CsAlS2 (C2/c) / HSE06 / calculated bandgap 4.7 eV
AlGeS (R-3m) / r²SCAN+D4 / crystal density 3.28 g/cm^3
Ce₂CsAs₃(0001) surface (P-3m1, trigonal) / r²SCAN+rVV10 / specific surface energy 0.5 J m-2
H in Cu with 500 ppm Ti at 155 °C / PBE / migration energy barrier 0.355 eV / trap binding energy (E_B) 0.177 eV
WS₂ grown at 475 °C with anion share 0.7, incorporating 50% WSe₂ and 10^19.6 niobium atoms per cm³ / VASP (PBEsol with hybrid band edges) / log10 p (cm^-3) 18.58 / acceptor ionization energy 0.163 eV / decimal logarithm of the solubility in atoms per cubic centimetre 20.18 / supersaturation in energy terms -0.191 eV
CuCaSb (P6₃/mmc, hexagonal) / r²SCAN+rVV10 / crystal density 5.43 g/cm^3 / ΔE vs. competing phases -58 meV/atom / cohesive energy E_c 3.83 eV per atom / D(E_F) 0.03 per eV per atom
ordered PbZr₀.₅Ti₀.₅O₃ (I4mm, tetragonal) / rev-vdW-DF2 / formation energy -2.6 eV per atom
Pt₂IrTi (P4/nmm, tetragonal) / r2SCAN / formation energy -0.7 eV per atom
ordered NbO₂Br₀.₅Cl₀.₅ (Pmn2₁, orthorhombic) / HSE06 / calculated bandgap 3.1 eV
ZnIr (Pm-3m, cubic) / r2SCAN / crystal density 15.81 g/cm^3 / ΔE vs. competing phases 70 meV/atom / cohesive energy E_c 4.47 eV per atom / D(E_F) 0.79 per eV per atom
PdBaTeO₆(0001) surface (P312, trigonal) / band alignment in G0W0 (on r²SCAN's bands) / G₀W₀ ionisation potential (IP) 4.70 eV / depth of the G0W0 conduction band minimum below the vacuum level at the most stable surface 1.10 eV
Si: the Si(001) surface with 1 Al and 3 N added, structure f159b1 / r2SCAN / E_rel (start = 0) -4.85 eV
Ca₂O₃H₂ (P-3m1, trigonal) / r2SCAN / atomic volume 12 A^3/atom
InGaSeS2 (Cmc21), (010) surface / r²SCAN+rVV10 / VBM depth below vacuum (semi-local functional) 6.41 eV / electron affinity (semilocal DFT) 4.73 eV
Tm3Co11B4 (P6/mmm) / r2SCAN (remark: 4f moments left out; the magnetic order is undecided) / net magnetization 0.6 μB/atom; vs measured: Tm3Co11B4 (phase not stated): saturation moment per atom = 0.479 μB (4.2 K, at 4 T)
RuAcSb₂ (P4/nmm, tetragonal) / r2SCAN / formation energy -0.8 eV per atom